DFT results

Hf on Ga's site near the interface of amorphous HfO2 on amorphous InGa3Zn2O8, 3.8 Å into the amorphous InGa3Zn2O8 from interface 1, at a site bonded to 5 O
functional: HSE06
remark: one site in one model; shallow levels aren't counted
stable charge across the gap of amorphous InGa3Zn2O8: 1 e